Q: What does DFT-r2SCAN give for a C dangling bond (backed by three C, a C on a Si site of the top layer) with added H near the interface of SiO2 on the polar faces of 4H-SiC (model 4) (1.1 Å inside 4H-SiC from interface 1, SiO$_2$/4H-SiC on the (0001) Si face) (remark: one site in one model; this method missed its lab check)?
A: The r(C-H) at charge 0 is 1.093 Å, the ω$_e$ of the C-H stretch, charge state 0 is 3031 cm^-1, the anharmonic ν(C-H), q = 0 is 2902 cm^-1, the harmonic C–D stretching frequency, charge state 0 is 2226 cm^-1 and the anharmonic C–D stretching-mode wavenumber (q = 0) is 2156 cm^-1.

Task: estimate the ωB97X-D3(BJ) result for gaseous CMe4 (name: neopentane).
Answer: bond length r(C-H) 1.103 Å and C–C bond distance 1.536 Å

Q: What does ωB97X-D3(BJ) give for gaseous benzotriazole?
A: The bond length r(C-H) is 1.093 Å, the length of the shortest C-C bond is 1.383 Å, the longest C–C bond distance is 1.421 Å, the shortest carbon–nitrogen bond length is 1.365 Å, the max. C-N bond distance is 1.386 Å and the bond length r(N-H) is 1.006 Å.

Q: What does ωB97X-D3(BJ) give for gaseous CH3CF3⁺ (doublet, cation of: 1,1,1-trifluoroethane)?
A: The bond length r(C-H) is 1.089 Å, the C–C distance is 1.968 Å and the bond length r(C-F) is 1.279 Å.

Q: What does ωB97X-D3(BJ) give for gaseous C2H2 (name: acetylene)?
A: The bond length r(C-H) is 1.066 Å and the C–C distance is 1.196 Å.

Q: What does ωB97X-D3(BJ) give for gaseous pyrazole⁺ (doublet, cation of: pyrazole)?
A: The bond length r(C-H) is 1.081 Å, the length of the shortest C-C bond is 1.422 Å, the longest C–C bond distance is 1.455 Å, the shortest nitrogen–carbon bond length is 1.295 Å, the max. N-C bond distance is 1.305 Å and the N–N distance is 1.404 Å.

Q: What does ωB97X-D3(BJ) give for gaseous nBuNH2 (name: butylamine)?
A: The bond length r(C-H) is 1.104 Å, the C–C bond distance is 1.531 Å, the bond length r(C-N) is 1.463 Å and the bond length r(N-H) is 1.014 Å.

Q: What does ωB97X-D3(BJ) give for gaseous OAc⁻ (singlet, anion of: the neutral radical of the acetato ligand)?
A: The bond length r(C-H) is 1.093 Å, the C–C distance is 1.555 Å and the bond length r(C-O) is 1.253 Å.